H-terminated Ge(110) (one H per surface Ge atom), etch step (*Ge)(*GeH)2Ge• + CH2F2(g) → (*Ge)(*GeH)2GeF + CH2F(g) (the dangling bond taking F from CH2F2), 1.36 nm² surface cell by r2SCAN+rVV10 => newly formed Ge–F bond distance in the product state 1.78 Å